1. RbNbCl6(11-20) slab in R-3, rhombohedral, slab thickness = 9.4 Å: hybrid DFT (HSE06) surface formation energy 0.0 J/m2
2. Sc8Te in P-62m, (10-10) surface, 21.7 Å film: DFT (LDA) (remark: doubtful: it includes the strain energy of another functional's geometry) surface formation energy 1.6 J/m2